Computed values

r2SCAN run on Ti5Sn (space group P-62m) finished: field gradient Vzz (Sn) = -2.26 ×10²¹ V/m², field gradient's asymmetry (Sn) = 0.00
HSE06 run on Rb2NaNi2F7 (rubidium sodium nickel fluoride) (space group I4/mmm, tetragonal) finished: calculated least direct gap = 6.31 eV
r2SCAN+rVV10 run on Cs2SeBr2F4 (space group I4/mmm, tetragonal) finished: electrons per atom (filled shells, Cs 5p) = 6.0, band centre from the valence band top (filled shells, Cs 5p) = -7.05 eV, electrons per atom (filled shells, Se 4p) = 2.0, band centre from the valence band top (filled shells, Se 4p) = -6.33 eV, electrons per atom (filled shells, Br 4p) = 5.4, band centre from the valence band top (filled shells, Br 4p) = -1.71 eV
r2SCAN+U run on Pu2Br3F2 (space group C2/m, monoclinic) finished: magnetisation = 0.69 T
HSE06 run on NiSbO2I (space group P2_1/m, monoclinic) finished: sizes of the largest moments within atomic spheres (Ni) = 1.64 μB
r2SCAN run on Y6SbS4 (space group Cmcm, orthorhombic) finished: energy of formation = -1.91 eV per atom
r2SCAN run on CrRuPt2 (space group P4/mmm) finished: plasma frequency = 5.67 eV, rms Fermi velocity = 4.17 ×10⁵ m/s, resistivity times mean free path = 7.09 ×10⁻¹⁶ Ω m², lowest plasma frequency = 5.51 eV, highest plasma frequency = 5.97 eV, resistivity times mean free path along best axis = 6.41 ×10⁻¹⁶ Ω m²
r2SCAN run on intermetallic Nb6CoAl (space group Pm-3, cubic) finished: states at the Fermi level per eV per atom of its element (Nb 4d) = 1.06, states at the Fermi level per eV per atom of its element (Co 3d) = 0.59, states at the Fermi level per eV per atom of its element (Al 3p) = 0.22